Calculated properties

In1 Se2 Ta1 (P-6m2, no. 187) by r2SCAN meta-GGA => principal EFG component V_zz at the In site 9.73 ×10²¹ V/m², η of the EFG at In 0.00, abs(C_Q) for In 182 MHz, highest nuclear quadrupole resonance frequency of indium 30.3 MHz, principal EFG component V_zz at the Ta site -9.93 ×10²¹ V/m², η of the EFG at Ta 0.00
Cu1 La4 Pt3 (Pm, no. 6) by r2SCAN meta-GGA => principal EFG component V_zz at the Cu site -4.82 ×10²¹ V/m², η of the EFG at Cu 0.94, abs(C_Q) for Cu 25.6 MHz, highest nuclear quadrupole resonance frequency of copper 14.6 MHz
BaCaSiS4 (P21/m) by r2SCAN+rVV10 => principal EFG component V_zz at the Ba site -5.13 ×10²¹ V/m², η of the EFG at Ba 0.97, abs(C_Q) for Ba 29.3 MHz, highest nuclear quadrupole resonance frequency of barium 16.8 MHz, principal EFG component V_zz at the Ca site 1.83 ×10²¹ V/m², η of the EFG at Ca 0.70
As3 C3 Ti4 V2 (C2/c, no. 15) by r2SCAN meta-GGA => principal EFG component V_zz at the V site 1.42 ×10²¹ V/m², η of the EFG at V 0.76, abs(C_Q) for V 1.78 MHz, highest nuclear quadrupole resonance frequency of vanadium 0.358 MHz